According to DD-PBE0 + transition-state theory with r²SCAN prefactors, vacant O site in amorphous InGaZnO$_4$ (168-atom sample no. 6) (remark: a learned potential made the glass; not checked against measurements) has a diffusion activation energy of the defect (charge state +2, 100–400 °C) of 1.38 eV and a log D$_0$ (base 10, D$_0$ in cm²/s) from the Arrhenius relation D = D$_0$ exp(-E$_a$/kT), q = +2, 100 to 400 °C of -1.4.